First-principles data

1. ordered Cd<sub>0.5</sub>Zn<sub>0.5</sub>Te in R3m, (0001)-plane biaxial strain: -4.5%, cell clamped out of plane: DFT (PBEsol) (remark: doubtful) strain energy E<sub>s</sub> 46.05 meV atom⁻¹
2. CoNiAl<sub>2</sub> in P4/mmm, (110) biaxial strain, ε = -2.4%: EAM (force field) strain energy E<sub>s</sub> -8.947 meV atom⁻¹, mean in-plane stress σ<sub>∥</sub> (positive = tensile) 5.461 GPa
3. Bi<sub>2</sub>Se<sub>2</sub>Te, nanosheet, in-plane ε<sub>xx</sub> = ε<sub>yy</sub> = -1.5%: PET-OMat-S (machine-learned potential) strain energy E<sub>s</sub> 2.996 meV atom⁻¹, average in-plane stress σ<sub>2D</sub> (+ tensile, − compressive) -1.108 N/m
4. ordered Hf<sub>0.5</sub>Zr<sub>0.5</sub>O<sub>2</sub> in P-4m2, +1.6% uniaxial deformation along [001], cell otherwise fixed: SevenNet-l3i5 (machine-learned potential) strain energy E<sub>s</sub> 2.111 meV atom⁻¹, axial stress under uniaxial loading (tensile positive) 3.569 GPa
5. ordered Al<sub>0.25</sub>In<sub>0.75</sub>N in Cm, (010) biaxial strain, ε = -1.5%: GFN1-xTB (tight binding) strain energy E<sub>s</sub> 3.075 meV atom⁻¹, mean in-plane stress σ<sub>∥</sub> (positive = tensile) -2.060 GPa
6. ScInGa<sub>2</sub>O<sub>6</sub> in P3m1, (0001) biaxial strain, ε = -0.5%: PET-OMat-S+D3(BJ) (machine-learned potential) strain energy E<sub>s</sub> 0.679 meV atom⁻¹, mean in-plane stress σ<sub>∥</sub> (positive = tensile) -1.858 GPa
7. Ta6GeSi in Pm-3, +1% biaxial strain in the (110) plane: SevenNet-0 (machine-learned potential) strain energy E<sub>s</sub> 2.657 meV atom⁻¹, mean in-plane stress σ<sub>∥</sub> (positive = tensile) 2.509 GPa
8. CdZnSnO<sub>4</sub> in Pmma, (001) biaxial strain, ε = -1.6%: DFT (PBE) strain energy E<sub>s</sub> 4.079 meV atom⁻¹, mean in-plane stress σ<sub>∥</sub> (positive = tensile) -2.960 GPa
9. Hf2TiC3 in P-3m1, -1.5% biaxial strain in the (0001) plane: PET-OMAD-S (machine-learned potential) strain energy E<sub>s</sub> 8.138 meV atom⁻¹, mean in-plane stress σ<sub>∥</sub> (positive = tensile) -7.734 GPa
10. cubic perovskite BaRuO<sub>3</sub> in Pm-3m, uniaxial strain ε = -1% along [111]: SevenNet-0 (machine-learned potential) strain energy E<sub>s</sub> 0.761 meV atom⁻¹, axial stress under uniaxial loading (tensile positive) -1.790 GPa
11. Ba<sub>6</sub>SiGeO<sub>10</sub> in I-42m, (110)-plane biaxial strain: +1%, cell clamped out of plane: DFT (PBEsol) strain energy E<sub>s</sub> 1.741 meV atom⁻¹, mean in-plane stress σ<sub>∥</sub> (positive = tensile) 1.845 GPa
12. CdZn<sub>3</sub>S<sub>2</sub>Se<sub>2</sub> in R3m, (11-20) biaxial strain, ε = +1.2%: Stillinger-Weber (force field) strain energy E<sub>s</sub> 2.587 meV atom⁻¹, mean in-plane stress σ<sub>∥</sub> (positive = tensile) 1.492 GPa
13. ordered W<sub>0.25</sub>Mo<sub>0.75</sub>O<sub>3</sub>, nanosheet, +0.5% in-plane uniaxial strain perpendicular to the shortest lattice vector: DFT (r2SCAN) strain energy E<sub>s</sub> 0.172 meV atom⁻¹, in-plane uniaxial stress (+ tensile, − compressive) 0.999 N/m
14. beta-Si3N4 in P63/m, -0.5% uniaxial strain along [0001]: DFT (r2SCAN) strain energy E<sub>s</sub> 0.460 meV atom⁻¹, axial stress under uniaxial loading (tensile positive) -2.702 GPa
15. Cu6ZnBi in Pmm2, -2% biaxial strain in the (010) plane: SevenNet-l3i5 (machine-learned potential) strain energy E<sub>s</sub> 3.667 meV atom⁻¹, mean in-plane stress σ<sub>∥</sub> (positive = tensile) -1.963 GPa
16. CoPd in P-6m2, uniaxial strain ε = -1.5% along [0001]: EAM (force field) strain energy E<sub>s</sub> 1.669 meV atom⁻¹, axial stress under uniaxial loading (tensile positive) -2.707 GPa
17. PbSn in R-3m, (10-10) biaxial strain, ε = -1.5%: MACE-MPA-0 (machine-learned potential) strain energy E<sub>s</sub> 2.082 meV atom⁻¹, mean in-plane stress σ<sub>∥</sub> (positive = tensile) -0.732 GPa
18. Ba<sub>3</sub>SnO<sub>4</sub>, nanosheet, uniaxially strained by +2% along a shortest lattice vector: DFT (PBEsol) strain energy E<sub>s</sub> 1.213 meV atom⁻¹, in-plane uniaxial stress (+ tensile, − compressive) 0.524 N/m
19. Mo4IrPt2Ag in Pmm2, +0.75% biaxial strain in the (001) plane: MACE-MPA-0 (machine-learned potential) strain energy E<sub>s</sub> 2.732 meV atom⁻¹, mean in-plane stress σ<sub>∥</sub> (positive = tensile) 3.714 GPa
20. W<sub>2</sub>Si<sub>3</sub>C<sub>5</sub> in I-4m2, (001) biaxial strain, ε = -2%: DFT (PBEsol) (remark: doubtful) strain energy E<sub>s</sub> 11.00 meV atom⁻¹
21. α-GeSe, (100)-plane biaxial strain: -3%, cell clamped out of plane: rev-vdW-DF2 strain energy E<sub>s</sub> 15.25 meV atom⁻¹, mean in-plane stress σ<sub>∥</sub> (positive = tensile) -3.650 GPa
22. KY2AgO4 in C2/m, -0.8% biaxial strain in the (010) plane: PET-MAD-S 1.6 (machine-learned potential) strain energy E<sub>s</sub> 1.176 meV atom⁻¹, mean in-plane stress σ<sub>∥</sub> (positive = tensile) -1.516 GPa
23. Au<sub>2</sub>Pb in Fd-3m, (001)-plane biaxial strain: +2%, cell clamped out of plane: EAM (force field) strain energy E<sub>s</sub> 11.09 meV atom⁻¹, mean in-plane stress σ<sub>∥</sub> (positive = tensile) 3.987 GPa
24. SnSi4C5 in I-4m2, -0.75% biaxial strain in the (100) plane: PET-MAD-S 1.6 (machine-learned potential) strain energy E<sub>s</sub> 1.981 meV atom⁻¹, mean in-plane stress σ<sub>∥</sub> (positive = tensile) -3.743 GPa